Computed values

rev-vdW-DF2 run on AlBr3 on W(110) (remark: a pose with a barely broken bond is lower; some starts fell apart, so it may be short-lived) finished: smallest bond length between Al of the adsorbate and W of the surface = 2.67 Å, smallest bond length between Br of the adsorbate and W of the surface = 2.85 Å, max. Al-Br bond length (adsorbate) = 2.43 Å
r²SCAN-D4/SMD//B3LYP-D4 run on aqueous cleavage of the Si-O bond of Si(OH)2-O in the ring Si(OH)2O(SiH2O)3 (a cluster model of SiO2) by HF, 3 further explicit waters, etchant at 1 mol/L, associative path (remark: this method missed its lab check; the change with temperature is unreliable) finished: decadic logarithm of the Eyring–Polanyi rate per bond in s⁻¹ at 80 °C with etchant at 1 mol dm⁻³ = 3.9